{"formula": "Nb4N3", "sg": "No. 139", "case": "Mg diffusion by exchange with a vacancy, Nb-site substitutional–vacancy pair, vacancy also on the Nb site", "xc": "optB86b-vdW on r2SCAN geometries", "remark": "not checked against measurements", "solute-vacancy binding energy (positive if they attract) [eV]": 0.08}
{"formula": "zirconium disilicide", "sg": "No. 63", "case": "Al diffusion by exchange with a vacancy, on Si's site, paired with a Si vacancy, axes c < a < b", "xc": "r2SCAN", "remark": "not checked against measurements", "solute-vacancy binding energy (positive if they attract) [eV]": -0.08}
{"formula": "titanium monosilicide", "sg": "No. 62", "case": "Sb diffusion by exchange with a vacancy, on the Si site, paired with a V_Si, axes b < c < a", "xc": "RPBE on r2SCAN geometries", "remark": "not checked against measurements", "solute-vacancy binding energy (positive if they attract) [eV]": 1.02}
{"formula": "RuSi", "sg": "Pm-3m", "case": "Ti migration by the vacancy mechanism, on Ru's site, paired with a vacancy of Ru", "xc": "RPBE on r2SCAN geometries", "remark": "not checked against measurements", "solute-vacancy binding energy (positive if they attract) [eV]": 0.14}
{"formula": "niobium trialuminide", "sg": "No. 139", "case": "Re diffusion by exchange with a vacancy, from substitutional Re on the Al sublattice plus an Al vacancy, the most stable pair having Re on an Nb site", "xc": "optB86b-vdW on r2SCAN geometries", "remark": "not checked against measurements; the host rearranges differently round the pair and the lone vacancy", "solute-vacancy binding energy (positive if they attract) [eV]": 0.76}
{"formula": "copper dialuminide", "sg": "No. 140", "case": "Bi diffusion by exchange with a vacancy, Al-site substitutional–vacancy pair, vacancy also on the Al site", "xc": "optB86b-vdW on r2SCAN geometries", "remark": "not checked against measurements", "solute-vacancy binding energy (positive if they attract) [eV]": 0.67}
{"formula": "TiC", "sg": "Fm-3m", "case": "Na migration by the vacancy mechanism, on Ti's site, paired with a vacancy of Ti", "xc": "PBEsol on r2SCAN geometries", "remark": "not checked against measurements", "solute-vacancy binding energy (positive if they attract) [eV]": 2.35}
{"formula": "RuTi", "sg": "No. 221", "case": "Re diffusion by exchange with a vacancy, Ru-site substitutional–vacancy pair, vacancy also on the Ru site", "xc": "r2SCAN", "remark": "not checked against measurements", "solute-vacancy binding energy (positive if they attract) [eV]": -0.04}
{"formula": "NbSi2", "sg": "P6222", "case": "Be migration by the vacancy mechanism, on Si's site, paired with a vacancy of Si", "xc": "PBEsol on r2SCAN geometries", "remark": "not checked against measurements", "solute-vacancy binding energy (positive if they attract) [eV]": -0.07}
{"formula": "hafnium(IV) carbide", "sg": "No. 225", "case": "Ga diffusion by exchange with a vacancy, C-site substitutional–vacancy pair, vacancy also on the C site", "xc": "RPBE on r2SCAN geometries", "remark": "not checked against measurements", "solute-vacancy binding energy (positive if they attract) [eV]": 0.07}
{"formula": "NiSi2", "sg": "Fm-3m", "case": "Bi migration by the vacancy mechanism, on Si's site, paired with a vacancy of Si", "xc": "RPBE on r2SCAN geometries", "remark": "not checked against measurements", "solute-vacancy binding energy (positive if they attract) [eV]": 0.86}
{"formula": "ScAl", "sg": "No. 221", "case": "In diffusion by exchange with a vacancy, Al-site substitutional–vacancy pair, vacancy also on the Al site", "xc": "PBEsol on r2SCAN geometries", "remark": "not checked against measurements", "solute-vacancy binding energy (positive if they attract) [eV]": 0.05}
{"formula": "Ru2Al3", "sg": "No. 139", "case": "Ag diffusion by exchange with a vacancy, Ru-site substitutional–vacancy pair, vacancy also on the Ru site", "xc": "r2SCAN", "remark": "not checked against measurements", "solute-vacancy binding energy (positive if they attract) [eV]": 0.26}
{"formula": "Ni2Al3", "sg": "No. 164", "case": "Mo diffusion by exchange with a vacancy, Ni-site substitutional–vacancy pair, vacancy also on the Ni site", "xc": "PBEsol on r2SCAN geometries", "remark": "not checked against measurements", "solute-vacancy binding energy (positive if they attract) [eV]": 0.91}
{"formula": "iridium monosilicide", "sg": "No. 62", "case": "Pt diffusion by exchange with a vacancy, at a Si lattice site with a paired Si vacancy, cell axes ordered b < a < c", "xc": "PBEsol on r2SCAN geometries", "remark": "not checked against measurements", "solute-vacancy binding energy (positive if they attract) [eV]": 0.36}
{"formula": "Ti2AlN", "sg": "No. 194", "case": "Be diffusion by exchange with a vacancy, Al-site substitutional–vacancy pair, vacancy also on the Al site", "xc": "optB86b-vdW on r2SCAN geometries", "remark": "not checked against measurements", "solute-vacancy binding energy (positive if they attract) [eV]": -0.04}
{"formula": "tantalum diboride", "sg": "No. 191", "case": "vanadium diffusion by exchange with a vacancy, Ta-site substitutional–vacancy pair, vacancy also on the Ta site", "xc": "RPBE on r2SCAN geometries", "remark": "not checked against measurements", "solute-vacancy binding energy (positive if they attract) [eV]": -0.03}
{"formula": "molybdenum monocarbide", "sg": "No. 187", "case": "K diffusion by exchange with a vacancy, Mo-site substitutional–vacancy pair, vacancy also on the Mo site", "xc": "optB86b-vdW on r2SCAN geometries", "remark": "not checked against measurements; the host rearranges differently round the pair and the lone vacancy", "solute-vacancy binding energy (positive if they attract) [eV]": 3.05}
{"formula": "titanium disilicide", "sg": "No. 70", "case": "Ca diffusion by exchange with a vacancy, substitutional on the Si site, paired with V_Si, lattice parameters a < b < c", "xc": "RPBE on r2SCAN geometries", "remark": "not checked against measurements", "solute-vacancy binding energy (positive if they attract) [eV]": 1.36}
{"formula": "tantalum(III) nitride", "sg": "No. 189", "case": "Cr diffusion by exchange with a vacancy, Ta-site substitutional–vacancy pair, vacancy also on the Ta site", "xc": "r2SCAN", "remark": "not checked against measurements; may not be converged with the cell's size", "solute-vacancy binding energy (positive if they attract) [eV]": -0.17}
{"formula": "scandium trialuminide", "sg": "No. 221", "case": "Hf diffusion by exchange with a vacancy, from substitutional Hf on the Al sublattice plus an Al vacancy, the most stable pair having Hf on an Sc site", "xc": "PBEsol on r2SCAN geometries", "remark": "not checked against measurements; the host rearranges differently round the pair and the lone vacancy", "solute-vacancy binding energy (positive if they attract) [eV]": 0.30}
{"formula": "Pd2Si", "sg": "P-62m", "case": "Be migration by the vacancy mechanism, on Pd's site, paired with a vacancy of Pd", "xc": "r2SCAN", "remark": "not checked against measurements", "solute-vacancy binding energy (positive if they attract) [eV]": 0.04}
{"formula": "divanadium nitride", "sg": "No. 162", "case": "Pd diffusion by exchange with a vacancy, V-site substitutional–vacancy pair, vacancy also on the V site", "xc": "r2SCAN", "remark": "not checked against measurements", "solute-vacancy binding energy (positive if they attract) [eV]": 0.45}
{"formula": "zirconium(IV) carbide", "sg": "No. 225", "case": "Fe diffusion by exchange with a vacancy, Zr-site substitutional–vacancy pair, vacancy also on the Zr site", "xc": "r2SCAN", "remark": "not checked against measurements", "solute-vacancy binding energy (positive if they attract) [eV]": 1.87}